First-principles data

| Formula | Symmetry | System | Method | Remark | Result |
|---|---|---|---|---|---|
| Ca3ZnPS2Cl | Immm, orthorhombic | - | PBEsol | doubtful: the cell and its end members may not have kept one structure | ΔE_mix vs. I4/mmm Ca4PS2Cl and I4/mmm Zn4PS2Cl 56.91 meV/atom |
| LiSb3O8 | P21/c, monoclinic | Zn at the Li position (Zn_Li), 1 in 4 | r2SCAN | - | cell length a 5.656 Å; unit-cell parameter b 4.733 Å; unit-cell edge length c 10.39 Å; mean distance between the dopant and its 6 nearest neighbours 2.093 Å; ΔV_atom/V_atom 1.648 % |
| LaY5SbAs5 | P1 | - | PBEsol | - | E_form -1.50 eV/atom |
| W3Ni2N | P4132, cubic | neutral Ni-site vacancy (V_Ni), 24-atom cell, from the pure elements | HSE06 | doubtful: it includes the strain energy of another functional's geometry | formation energy 2.67 eV |
| Ti2MoSi2 | P4/mbm, tetragonal | - | HSE06 | - | average DOS within approximately ±0.4 eV of the Fermi level 0.325 states/eV per atom |
| TaIr | Pmma, orthorhombic | Ti at the Ir position (Ti_Ir) (site 1 of 2), 1 in 12 | r²SCAN+D3(BJ)-ATM | - | substitution energy E_sub 1.39 eV |
| ZrRhCuSi2 | I-4m2, tetragonal | (100)-oriented surface, 3.7 Å film | r2SCAN | - | work function Φ 4.21 eV |
| Ta4Mo | - | film with its surfaces parallel to the (001) planes, about 8 Å thick ({100} on the underlying cubic axes) | LDA | - | work function Φ 4.25 eV |
| SrIr2SnSb | P4/nmm, tetragonal | (100)-oriented surface, 4.4 Å film | HSE06 | - | average DOS within approximately ±0.2 eV of the Fermi level 0.493 states/eV per atom |
| Mg6NiO8 | Fm-3m, cubic | neutral Ni antisite on the Mg site (Ni_Mg), 30-atom cell, from the pure elements | MS0 | doubtful: it includes the strain energy of another functional's geometry | formation energy 3.31 eV |
| CaBiO2Cl | P21/m, monoclinic | (110)-oriented surface, 10.2 Å film | SCAN+rVV10 | doubtful: it includes the strain energy of another functional's geometry | surface energy σ 0.61 J/m2 |
| UBiTe | P4/nmm, tetragonal | neutral H interstitial defect (H_i), 24-atom cell, from the pure elements | MACE-MPA-0 (machine-learned potential) | - | formation energy 0.20 eV |
| Ti6CN2O3 | C2/m, monoclinic | (100)-oriented surface, 12.8 Å film | HSE12 | - | computed bandgap energy 0.00 eV |
| RbBaBr3 | Pmmn, orthorhombic | Ca at the Rb position (Ca_Rb), 1 in 6 | HSE06 | - | computed maximum bandgap in the neighbourhood of the Fermi energy 4.297 eV; computed gap between the highest occupied and lowest unoccupied levels 0.560 eV; total spin moment ms of the cell 1 μ_B; maximum local spin moment 0.069 μ_B |
| Zr6TiC7 | C2/m, monoclinic | - | r²SCAN+SOC | - | average DOS within approximately ±0.4 eV of the Fermi level 0.143 states/eV per atom |
| scheelite CaWO4 | - | Ru at the Ca position (Ru_Ca), 1 in 8 | r2SCAN | - | total spin moment ms of the cell 4 μ_B; maximum local spin moment 3.200 μ_B |
| HgGaTeI | - | neutral Ga antisite on the Te site (Ga_Te) in a sheet, 36-atom cell | r2SCAN | doubtful | work function Φ 5.04 eV |
| PtS2 | - | neutral Pt antisite on the S site (Pt_S) in a sheet, 36-atom cell | HSE06 | - | computed maximum bandgap in the neighbourhood of the Fermi energy 2.491 eV; computed gap between the highest occupied and lowest unoccupied levels 2.491 eV |
| delafossite LaCuO2 | R-3m, rhombohedral | Ge at the Cu position (Ge_Cu), 1 in 8 | GAM | - | total spin moment ms of the cell 0.999 μ_B; maximum local spin moment 0.159 μ_B |
| Fe2Co2Al7 | C2/m, monoclinic | - | EAM (force field) | - | B0 87 GPa |
| Ti3GeN | Cmcm, orthorhombic | neutral C interstitial defect (C_i), 30-atom cell, from the pure elements | PBEsol | - | formation energy 1.76 eV |
| CsAuF6 | R-3m | (11-20) surface, 8.1 Å film | r²SCAN+rVV10 | - | electron affinity (EA) 6.29 eV |
| Zr3Pd3GeSi2 | Imm2, orthorhombic | - | PBEsol | doubtful | electron effective mass m* 0.69 m_e |
| ω-WB2 | - | Li at the W position (Li_W), 1 in 16 | r2SCAN | - | average DOS within approximately ±0.4 eV of the Fermi level 0.249 states/eV per atom |
| CaPdAlSi2 | I-4m2, tetragonal | As at the Si position (As_Si), 1 in 18 | r2SCAN | - | cell length a 4.096 Å; unit-cell edge length c 10.52 Å; mean distance between the dopant and its 5 nearest neighbours 2.593 Å; ΔV_atom/V_atom 0.547 % |
| Co3PtNi3 | P63/m, hexagonal | (10-10)-oriented surface, 11.5 Å film | r2SCAN | - | work function Φ 4.52 eV |
| YInSe3 | P21/m, monoclinic | (100)-oriented surface, 13.9 Å film | LDA | - | electron affinity (EA) 4.31 eV |
| Pt8PdCu2 | C2/m | - | r²SCAN+rVV10 | - | V/N 14.4 Å³ per atom |
| Sr2AgBi | Fm-3m, cubic | (110)-oriented surface, 14.0 Å film | HSE06 | doubtful: it includes the strain energy of another functional's geometry | surface energy σ 0.53 J/m2 |
| YPd6Bi | P4/mmm, tetragonal | - | rSCAN | - | average DOS within approximately ±0.4 eV of the Fermi level 0.412 states/eV per atom |
| BiSbTe3 | R3m, rhombohedral | - | HSE06 | - | computed direct gap Eg,dir 0.577 eV |
| Pd3Au4 | Immm, orthorhombic | (010)-oriented surface, 9.8 Å film | r2SCAN | - | work function Φ 5.14 eV |